Simulation summary

Crystal  Symmetry  Functional  Calculated E_gap [eV]
Li2Mo2O7  Cmc21  hybrid DFT (HSE06)  2.84
Rb4LiSc2CuP4  I222  hybrid DFT (HSE06)  1.58
AlB11C3N10  Aem2  hybrid DFT (HSE06)  1.80
TlPaO3  Pm-3m  r²SCAN+rVV10  3.01
ThMn12-type YFe12  I4/mmm  DFT (r2SCAN)  0.00
LaBiAl2O6  Cmc2_1  DD-RSH-CAM with spin-orbit coupling  5.39
CsCuZrSe2S  Cmcm  hybrid DFT (HSE06)  1.22
Cs2NaTaSe4  Fddd  hybrid DFT (HSE06)  3.15
NaCaAu2As2  P-6m2  DFT (r2SCAN)  0.00
K3Bi7O9Se3  P63  DD-RSH-CAM with r²SCAN's spin-orbit coupling  2.91
Zn15Pb2Ge13Si2As32  P-4  hybrid DFT (HSE06)  0.00
LiMnSc3HfTe8  R3m  DFT (r2SCAN)  0.46
LiHf2TaN4  P4/mmm  DFT (r2SCAN)  0.00
sodium lanthanum oxide  R-3m  hybrid DFT (HSE06)  4.84
LuSc3Al8  R3m  DFT (r2SCAN)  0.00
zircon-type AmSiO4  -  hybrid DFT (HSE06)  1.98